Compound, Space group, Functional, Result
BaCu₄Ga₆, "P-6m2, No. 187", r2SCAN meta-GGA, stiffness coefficient c11 130 GPa; stiffness coefficient c12 55.6 GPa; stiffness coefficient c13 56.7 GPa; stiffness coefficient c33 132 GPa; stiffness coefficient c44 46.9 GPa
Y₂Pd₃AuGe₄, "P-4m2, No. 115", r2SCAN meta-GGA, mean Bader charge on yttrium atoms 1.79 e; mean Bader charge on palladium atoms -0.85 e; mean Bader charge on gold atoms -0.84 e; mean Bader charge on germanium atoms -0.05 e